First-principles data

Li<sub>2</sub>SrCaAs<sub>2</sub> in P-3m1, no. 164 by TASK -> m<sub>h</sub>* (harmonic average over directions) 0.317 m_e
Ba3La in Fm-3m by PET-OMat-S (machine-learned potential) -> formation energy from the elements 0.17 eV atom⁻¹